Computed values

r2SCAN gives NiGeSe in Pmn2<sub>1</sub> a calculated density of 6.97 g/cc, an energy of cohesion of 4.00 eV/atom and a density of states at the Fermi level of 0.252 per eV per atom.
r²SCAN+rVV10 predicts that ordered K<sub>0.5</sub>Li<sub>0.5</sub>AlSb in P-6m2 has a calculated density of 3.53 g/cc, an energy above the convex hull of competing phases of 76 meV per atom and an energy of cohesion of 3.00 eV/atom.
r2SCAN gives sodium copper zirconium selenide (NaCuZrSe<sub>3</sub>) in Pnma a calculated density of 5.09 g/cc and an energy of cohesion of 4.29 eV/atom.
r²SCAN+rVV10 gives In<sub>2</sub>PSBr in P3m1 a calculated density of 4.46 g/cc, an energy above the convex hull of competing phases of 66 meV per atom and an energy of cohesion of 3.28 eV/atom.
r2SCAN predicts that CaCl2F8 in P4/nbm has a calculated density of 2.36 g/cc and an energy of cohesion of 2.66 eV/atom.
r²SCAN+rVV10 gives GaAlSiO4 in P63 a calculated density of 3.16 g/cc and an energy of cohesion of 5.87 eV/atom.
r²SCAN+D4 gives ThSbTe in P4/nmm a calculated density of 8.91 g/cc, an energy above the convex hull of competing phases of -49 meV per atom and a density of states at the Fermi level of 0.41 per eV per atom.
PBEsol predicts that barium rhodium palladium arsenide (BaRhPdAs<sub>2</sub>) in I-4m2 has a calculated density of 7.76 g/cc and a density of states at the Fermi level of 0.86 per eV per atom.
Measurements on AgCNO (Cmcm) find a density of 4.107 g/cm³ (orthorhombic, single crystal, X-ray density, X-ray diffraction). r²SCAN+rVV10 predicts that AgCNO in Cmcm has a calculated density of 4.35 g/cc, an energy above the convex hull of competing phases of 901 meV per atom and an energy of cohesion of 4.26 eV/atom.
r2SCAN gives beta-VO(PO<sub>4</sub>) in Pnma a calculated density of 3.28 g/cc, an energy above the convex hull of competing phases of -72 meV per atom and an energy of cohesion of 5.61 eV/atom.
r²SCAN+rVV10 predicts that Hg2Sb3Cl in C2/c has a calculated density of 7.25 g/cc, an energy above the convex hull of competing phases of 15 meV per atom and an energy of cohesion of 2.10 eV/atom.
r2SCAN gives barium magnesium silicide (BaMg<sub>2</sub>Si<sub>2</sub>) in I4/mmm a calculated density of 3.37 g/cc, an energy of cohesion of 3.36 eV/atom and a density of states at the Fermi level of 0.151 per eV per atom.